- AgCuF3 (Imma): HSE06 hybrid DFT magnitude of the largest Cu magnetic moment within atomic spheres 0.86 μB
- B1 LuN, free carriers (electrons): HSE06 + SOC peak thermoelectric power factor per relaxation time at 300 K 8.8 ×10¹⁰ W/(m K² s), peak thermoelectric power factor per relaxation time at 600 K 24 ×10¹⁰ W/(m K² s), peak thermoelectric power factor per relaxation time at 900 K 43 ×10¹⁰ W/(m K² s)
- monoclinic Bi2Se3O10(11-1) deposited on monoclinic ZrO2(110): r2SCAN+rVV10 with HSE06 band edges (remark: this method missed its lab check) conduction band offset (film relative to the substrate) -1.20 eV
- HgCu2SiTe2S2 (C2), Fe_{Cu} center: HSE06 hybrid DFT (+/0) charge transition level above the VBM 0.98 eV, (+/0) charge transition level below the CBM 0.03 eV
- B6As (R-3m), O on As's site: HSE06 hybrid DFT (+/0) charge transition level above the VBM 0.66 eV, (+/0) charge transition level below the CBM 2.75 eV, (0/-) charge transition level above the VBM 2.30 eV, (0/-) charge transition level below the CBM 1.10 eV
- SrHf4(AsO4)6 (R-3), at 300 K: r2SCAN meta-GGA four-phonon percentage of the total scattering rate of heat-carrying phonons 15, wave-like tunneling share of κ_L in percent 41
- amorphous Si3N4, interstitial Ag, mean over sites: HSE06 hybrid DFT (remark: this method failed its lab check in oxides; a learned potential made the glass; the carrier often lies away from the defect; often metastable) (3+/+) charge transition level above the VBM -0.06 eV, (3+/+) charge transition level below the CBM 4.27 eV
- CuPtZrSi2 (I-4m2): r2SCAN meta-GGA V_zz(Pt) -4.74 ×10²¹ V/m², Pt-site field-gradient asymmetry parameter 0.00